We ran GLLB-SC on Cs2SrMg2S4 (C2/m) ((001) plane strained biaxially by +1.6%) and found that its computed smallest valence-to-conduction band gap at the same k-point is 5.582 eV. When Hf3Ag (P4/mmm) is calculated with HSE06 hybrid DFT (remark: without LO-TO splitting), the highest phonon wavenumber at q = 0 (without LO–TO splitting) is 150 cm⁻¹. When CdGeN2 (I-4m2) is calculated with r2SCAN meta-GGA, the formation energy per atom is 0.8 eV per atom. When ordered Ba0.5Sr0.5As (P-6m2) is calculated with DFT-LDA, the formation energy per atom is -1.1 eV per atom. When MgAl2SeS2Te (P1) is calculated with DFT (PBEsol), the m_e* is 0.37 m_e. When ordered Pb2CdSe2.5Te0.5 (P-3m1) ((0001) plane strained biaxially by +1.5%) is calculated with DSH, the computed smallest valence-to-conduction band gap at the same k-point is 0.730 eV. When WNb2C3 (Amm2) (constrained to the WMo2C3 lattice) is calculated with mBEEF, the near-Fermi-level density of states (DOS, window half-width ≈ 0.2 eV) is 0.533 states/eV per atom. We ran DFT (PBEsol) on CaGa2S2Te2 (C2) and found that its volume is 28 Å3/atom. When TiBiTe2 (P-6m2) is calculated with HSE06 hybrid DFT (remark: without LO-TO splitting), the highest phonon wavenumber at q = 0 (without LO–TO splitting) is 310 cm⁻¹. We ran rMS-RPBEl on Cu3AuIn8 (Pm-3m) and found that its near-Fermi-level density of states (DOS, window half-width ≈ 0.4 eV) is 0.318 states/eV per atom. We ran DFT (PBEsol) on Li4AgI5 (R3m) and found that its formation energy per atom is -1.2 eV per atom. When double perovskite LiLa2RuO6 is calculated with PBEsol+DMFT (remark: not the ground state), the maximum long-time d-shell magnetic moment in the paramagnetic phase is 2.312 μB and the instantaneous d-shell moment (maximum over sites) is 2.634 μB. We ran PBEsol+SOC on VSe (P-6m2) and found that its near-Fermi-level density of states (DOS, window half-width ≈ 0.2 eV) is 0.862 states/eV per atom and its avg. Fermi velocity v_F is 3.083 10⁵ m/s. When SnGeSi (C2/m) is calculated with HSE12+SOC, the computed band gap is 0.6 eV. We ran r2SCAN meta-GGA on InGaAl4As6 (P3m1) (remark: without LO-TO splitting) and found that its highest phonon wavenumber at q = 0 (without LO–TO splitting) is 382 cm⁻¹. When Ca2RuPtO6 (C2/m) is calculated with LDA (VWN), the near-Fermi-level density of states (DOS, window half-width ≈ 0.4 eV) is 0.388 states/eV per atom, the spin polarization near the Fermi level is -4.89 % and the largest local magnetic moment (spin contribution) is 0.870 μB.